DFT results

At the DFT (PBEsol) level, fcc Rh shows a bulk elastic modulus of 291 GPa. When it is measured, the bulk modulus is 270.4 GPa (298 K, isothermal).
According to DFT (PBE), a two-dimensional (2D) nanosheet of Sc2Bi2SeTe5 has a direction-averaged hole mass mh (harmonic mean) of 0.287 mₑ.
At the GW (G0W0 from PBE) level, ordered Ge0.5Si0.5O2 [P2_1/c, monoclinic] (+1% [100] uniaxial strain) shows a calculated minimum direct energy gap of 5.136 eV.
At the PBE+D3 level, 14H-SiC [P3m1] (+0.5% biaxial strain in the (10-10) plane) shows a calculated band gap Eg of 1.8 eV. In the lab, unstrained SiC (phase not stated) shows a band gap of 3.26 eV.